{"compound": "adsorbed CH₃C on the (100) surface of iridium", "system": "1.19 nm² cell", "method": "r2SCAN+rVV10//rev-vdW-DF2", "remark": "the surface itself rearranges; a forced packing, past saturation", "mean formation energy per adsorbate at 13.4 per nm², against CH₄(g) and H₂(g) [eV]": 2.65}
{"compound": "adsorbed layer of O atoms on Al-terminated Ni₂Al₃(101̄1)", "system": "1.21 nm² cell", "method": "rev-vdW-DF2", "remark": "not checked against measurements; the surface itself rearranges; may be far too high, as forms that rebuild the surface were set aside", "E_f per adsorbate at 13.2 nm⁻² (average, referenced to O₂(g)) [eV]": -4.45, "E_f per adsorbate at 15.7 nm⁻² (average, referenced to O₂(g)) [eV]": -4.30}